Computed values

Formula & Space group & System & Theory & Remark & Result \\
\hline
gaseous BeF & - & name: beryllium monofluoride & ωB97X-D3(BJ) & - & Hirshfeld partial charge on beryllium 0.29 e; Hirshfeld partial charge on fluorine -0.29 e; net Hirshfeld spin population at the Be site 0.98; net Hirshfeld spin population at the F site 0.02 \\
incoming N atom adsorbed on Mo(110) with 16.9 Si per nm² already on the surface & - & periodic surface cell of 1.12 square nanometres & RPBE//rev-vdW-DF2 & the same calculation in rev-vdW-DF2 missed its lab check on clean surfaces & ΔE$_{form}$ (ref. NH$_{3}$(g) and H$_{2}$(g)) 0.41 eV; ΔE$_{ads}$ relative to the clean surface (positive = weaker adsorption) 0.99 eV \\
the reaction CH2OH* → CH2* + OH* on Co/Si-terminated CoSi(100) & - & - & harmonic transition-state theory on r2SCAN+rVV10//rev-vdW-DF2 & the same calculation in rev-vdW-DF2 missed its lab check on barriers; the slab's lower magnetic state isn't used & lg(k$_{fwd}$/s⁻¹) at 200 °C 11.7; lg(k$_{fwd}$/s⁻¹) at 300 °C 12.0; lg(k$_{fwd}$/s⁻¹) at 400 °C 12.2 \\
F atom loss from gaseous CoF$_{4}$ to form CoF$_{3}$ & - & - & r2SCAN-D4//ωB97X-D3(BJ) & not checked against measurements & D_0 2.54 eV \\
third transition state in the aqueous cleavage of the Sn-O bond of Sn(OH)3-OSi(OH)3 (a cluster model of a silicate of Sn) by HF with H3O⁺ & - & 3 further explicit waters, etchant at 1 mol/L, its parts already together, a path on which the metal first binds the new group; at this point: Sn-O breaks & ωB97M-V/SMD//B3LYP-D4 & - & Wiberg bond order (WBO) of the tin–oxygen bond to the leaving group 0.04; q$_{IAO}$(central Sn) 2.07 e; intrinsic atomic orbital (IAO) charge of the departing oxygen -0.89 e \\
gas-phase reaction SiH3(tBu) → SiH3 + tBu & - & - & PBE0-D3(BJ) & - & Si-L bond length in the reactant (L = leaving ligand, bound through C) 1.891 Å; total Wiberg-Mayer bond index to the leaving ligand 0.88; inverse compliance constant of the breaking bond 261 N/m; net Bader charge on the leaving group in the reactant -0.66 e; vertical bond dissociation energy, electronic energy only 361 kJ/mol \\
SnPd$_{2}$Li & Fm$\bar{3}$m & relaxed using the r2SCAN functional & LAK + Boltzmann transport with a constant mean free path & not checked against measurements; the lattice has imaginary phonons at 295 K in one or more functionals & orbital magnetoresistance with the field perpendicular to the current (three-axis average, field × mean free path = 100 T nm) 0.76 %; orbital magnetoresistance with the field perpendicular to the current (three-axis average, field × mean free path = 1000 T nm) 21 %; longitudinal Lorentz-force magnetoresistance Δρ/ρ$_{0}$ (three-axis mean, B × mean free path = 100 T nm) 0.13 %; longitudinal Lorentz-force magnetoresistance Δρ/ρ$_{0}$ (three-axis mean, B × mean free path = 1000 T nm) 4.3 % \\
Mo3Si & Pm-3n & free-standing 0.43 nm thick (110) film, 5 atomic layers, both faces Si-terminated, 300 K, current along [001] & RPBE on rescaled r2SCAN geometries & not checked against measurements & ballistic conductance per unit width 3.10 G₀/nm; ballistic conductance normalised to cross-sectional area 0.551 ×10¹⁵ S/m²; per-area ballistic conductance ratio (G/A)/(G/A)_bulk 0.686; relative conductivity σ/σ$_{bulk}$ (constant-τ approximation, same τ for both) 0.596 \\